DFT results

When gaseous Ag(dmae) (name: (2-dimethylaminoethoxo)silver) is calculated with binary-encounter-Bethe (BEB) theory on Hartree-Fock orbitals with an ωB97M-V threshold (remark: not checked against measurements; Hartree-Fock's electronic state may differ from DFT's), the electron-impact TICS at 8 eV is 0.0908 Å², the electron-impact TICS at 10 eV is 0.556 Å², the electron-impact TICS at 12 eV is 1.27 Å², the electron-impact TICS at 15 eV is 2.75 Å², the electron-impact TICS at 20 eV is 6.62 Å² and the electron-impact TICS at 30 eV is 12.7 Å².
When gaseous Zr(iPr)(OMe)3 (name: isopropyltrimethoxozirconium) is calculated with binary-encounter-Bethe (BEB) theory on Hartree-Fock orbitals with an ωB97M-V threshold (remark: not checked against measurements; Hartree-Fock's electronic state may differ from DFT's), the electron-impact TICS at 8 eV is 0.0147 Å², the electron-impact TICS at 10 eV is 0.462 Å², the electron-impact TICS at 12 eV is 0.922 Å², the electron-impact TICS at 15 eV is 3.05 Å², the electron-impact TICS at 20 eV is 8.10 Å² and the electron-impact TICS at 30 eV is 16.1 Å².